Formula, Space group, Method, V (MLIP-relaxed) [Å^3/atom], ΔE_f (MLIP-only relaxation) [eV per atom], ML-predicted energy above hull at the ML-relaxed geometry [meV/atom]
ScNb3Mo2Ga4, Amm2, "a learned potential, which relaxed it where DFT didn't", 16.40, -0.343, 68
Ti2MoGe2, P4/mbm, "a learned potential, which relaxed it where DFT didn't", 15.46, -0.555, -14
Os2AlP, P4/mmm, "a learned potential, which relaxed it where DFT didn't", 12.89, -0.228, 203
BaPdTl, P213, "a learned potential, which relaxed it where DFT didn't", 30.83, -0.514, 77
Ti4MoB2, Cmmm, "a learned potential, which relaxed it where DFT didn't", 13.06, -0.439, 54
Na2AuIn, F-43m, "a learned potential, which relaxed it where DFT didn't", 20.96, -0.189, 47
MgPd3In, I4mm, "a learned potential, which relaxed it where DFT didn't", 15.81, -0.614, 78
Hf3Ru3Si2B, P-62m, "a learned potential, which relaxed it where DFT didn't", 14.55, -0.880, 65
KTiSe, P4/nmm, "a learned potential, which relaxed it where DFT didn't", 28.81, -0.891, 200
AgSn5Sb3P, R3m, "a learned potential, which relaxed it where DFT didn't", 25.67, 0.024, 63
LaNi2B2, I4/mmm, "a learned potential, which relaxed it where DFT didn't", 13.22, -0.345, 131
Zr2TaB, Cmcm, "a learned potential, which relaxed it where DFT didn't", 17.03, -0.340, 96
Ir2BeGe2, P-3m1, "a learned potential, which relaxed it where DFT didn't", 14.32, -0.244, 173
Cd2As3I, Cc, "a learned potential, which relaxed it where DFT didn't", 29.23, -0.158, 120
NaAuO2 (sodium aurate), Pnma, "a learned potential, which relaxed it where DFT didn't", 13.24, -0.830, 39